Calculated properties

crystal	space group	system	method	remark	result
Si(100)-(2×1):H with one H on each dimer atom	-	etch step (*Si)SiF3 + HCl(g) → *SiH + SiClF3(g) (HCl breaking the last Si-Si back bond; once the site has reacted with 2 HF), surface area of 1.18 nm² per cell	ωB97M-V//r2SCAN+rVV10 with a CCSD(T) cluster correction	not checked against measurements; other bonds change too; the product probably lies well above its usual form	net reaction energy including product desorption, relative to the separated reactants 0.01 eV
the aqueous oxidation of the Si-Si bond of Si(SiH3)F2-SiH3 (a cluster model of silicon) by H2O2	-	3 further explicit waters, etchant at 1 mol/L, multistep oxidation	r2SCAN-D4/SMD//B3LYP-D4	this method missed its lab check	ΔG of the reactant complex vs. separated reactants (25 °C) 22.2 kJ mol⁻¹; Gibbs free energy of the first transition state (Si-O bond formation and H transfer) relative to the separated reactants at 25 °C 25.6 kJ mol⁻¹; free energy ΔG of the reaction intermediate referenced to infinitely separated reactants (adduct, 25 °C) 26.1 kJ mol⁻¹; ΔG(25 °C) for separated reactants → TS2 (Si–Si and O–O cleavage with Si–O formation and H transfer) 22.5 kJ mol⁻¹; ΔG_PC relative to isolated reactants (T = 25 °C) -517.9 kJ mol⁻¹
rutile-type TiO2	-	(101) film strained 50% of the way to the lattice of RhO2, space group P21/c, the ideal rutile cell's axes, single domain at 0 K and fixed strain	r2SCAN+rVV10 with PBEsol's Born charges and ε∞	this method missed its lab check; functionals disagree over twofold along one direction; undoped rutile TiO2 comes out much too soft	isotropic average of the static dielectric tensor 258; out-of-plane static dielectric constant 340; static ε_r (E ∥ a) 240; static ε_r along b 196; static permittivity ε_c 338
anatase TiO2	-	substitutional Au impurity at the Ti site (AuTi)	HSE06	spin-orbit coupling matters here, and is left out; less sure for a partly filled d or f shell; the host's gap is unsure	(+/-) transition level above the valence band 1.99 eV; (+/-) transition level below the conduction band 1.69 eV; (-/3-) transition level above the valence band 2.75 eV; (-/3-) transition level below the conduction band 0.93 eV
m-Hf0.5Zr0.5O2 (100) slab in vacuum (P21/c, 5 cation layers)	-	clean surfaces, Hf and Zr occupying alternate lattice planes	HSE06 on r2SCAN+rVV10 geometries	not checked against measurements; the k-mesh can miss a band edge	surface ionization potential on the side where the vacuum level lies higher 8.20 eV; ionisation energy on the lower-vacuum-level side 7.95 eV; higher-vacuum-level-side electron affinity 3.11 eV; electron affinity of the surface with the lower vacuum level 2.85 eV; calculated band gap E_g (counting any surface states) 5.1 eV
the gas-phase dissociative electron attachment e⁻ + PGMEA → CH3OCH2CH(O)CH3 + CH3CO⁻	-	parent molecule: 1-methoxy-2-propyl acetate	ωB97M-V//ωB97X-D3(BJ)	not checked against measurements	thermodynamic threshold (T = 0 K) 3.84 eV
pristine RuAl(110)	-	I atom (bonded to 2 Ru of the surface) of reacted HI (split into I (on Ru) and H (on Ru)), coverage 1.00 × 10¹⁴ cm⁻²	r2SCAN+rVV10	other products may be lower	I(adsorbate)-Ru(surface) bond distance 2.70 Å; vertical position with respect to the top non-H surface atom prior to adsorption 2.3 Å
the gas-phase protolysis Ni(CH2CHCH2)Cp + HI → Ni(CH2CHCH2)I + CpH	-	-	PBE0-D3(BJ)//ωB97X-D3(BJ)	the same calculation in ωB97M-V missed its lab check on transition metals' reaction enthalpies	Δ_rH(298 K) 20.9 kJ mol⁻¹
HfCl4 + SiH4 → Hf(SiH3)Cl3 + HCl (silylation, gas phase)	-	-	CCSD(T)//ωB97X-D3(BJ)	not checked against measurements	Δ_rH(298 K) 201.0 kJ mol⁻¹
InGaZnO4 quenched into the amorphous state at 270 K ps⁻¹	-	Ga atom (bonded to 4 O; 3.36 Å from the defect) at interstitial H (charge +1; as a hydroxyl; nearest metals Zn at 2.6 Å, In at 2.6 Å, In at 2.7 Å, Ga at 3.4 Å and Ga at 3.4 Å)	r2SCAN	not checked against measurements; a learned potential made the glass; without the cell's charged background, about 0.2 eV higher per unit of positive charge; with the core hole its sign may differ	initial-state chemical shift of the Ga 1s binding energy from its mean in the defect-free film 0.14 eV; Ga 1s binding energy shift without final-state effects, relative to the same atom in the absence of the defect 0.18 eV
beta-Ga2O3	C2/m, #12	substitutional Fe impurity at the Ga site (FeGa), at the Ga site with 6 O neighbors (average distance 2.00 Å), spin moment 4 μB in the +1 charge state and 5 μB in the 0 charge state	HSE06	the spin is unsure; such values missed their lab check	effective phonon frequency ħΩ for charge state +1 in the +1/0 configuration coordinate diagram 38 meV; E(q = 0, R_eq of q = +1) − E(q = 0, R_eq of q = 0) 1.18 eV; S (q = 0, from the q = +1 geometry) 26; effective phonon frequency ħΩ for charge state 0 in the +1/0 configuration coordinate diagram 40 meV; full width at half maximum of the emission band at 0 K for electron capture at charge +1 0.60 eV
a-InGaZnO (In:Ga:Zn = 2:2:1)	-	O atom (bonded to 3 Ga; 3.88 Å from the defect) at interstitial H (charge +1; as a hydroxyl; nearest metals Ga at 2.4 Å, Ga at 2.4 Å, In at 2.9 Å, In at 3.1 Å and Ga at 3.1 Å)	HSE06 on r2SCAN geometries	such values missed their lab check; a learned potential made the glass	¹⁷O C_Q 6.17 MHz
diamond-cubic Ge	Fd-3m, #227	Zn interstitial (Zn(i)), neutral charge state	HSE06 (partly with r2SCAN force constants) + T-matrix	not checked against measurements; from a small supercell, whose images affect the defect strongly	phonon frequency at the scattering resonance 3.9 THz
La2Ir3Ge5	Ibam	r2SCAN structure, axes c < a < b	PBEsol	-	areal ballistic conductance for transport normal to the (001) plane 0.242 ×10¹⁵ S/m²; areal ballistic conductance for transport normal to the (100) plane 0.224 ×10¹⁵ S/m²; areal ballistic conductance for transport normal to the (010) plane 0.217 ×10¹⁵ S/m²; areal ballistic conductance for transport normal to the (110) plane 0.235 ×10¹⁵ S/m²; areal ballistic conductance for transport normal to the (101) plane 0.239 ×10¹⁵ S/m²; areal ballistic conductance for transport normal to the (011) plane 0.246 ×10¹⁵ S/m²
tetragonal (P42/nmc) phase of ZrO2 doped with Y on 6.25% of cation sites, with 1.56% of the O sites vacant for charge compensation	-	Zr30Y2O63 SQS supercell, one configuration, matched to the polar phase's (001) plane at +2% biaxial strain, own lowest-energy orientation	LDA	the same calculation in r2SCAN+rVV10 missed its lab check; the tetragonal cell is distorted, and is tetragonal only on average	film energy relative to the polar orthorhombic phase (Pca2_1) film 12.6 meV per formula unit
O at the fcc Ir Σ9 (114)[1-10] symmetric tilt GB	-	solute coverage of one atom per 1.25 nm²	r2SCAN	only its sign was checked against measurements; the parted cell's thin grains changed as it relaxed	Rice-Wang embrittlement energy per solute atom, signed negative for embrittlers and positive for cohesion enhancers, solute not redistributed after cleavage -1.27 eV; change in work of separation per unit area (solute left in its as-cleaved position) -0.16 J m-2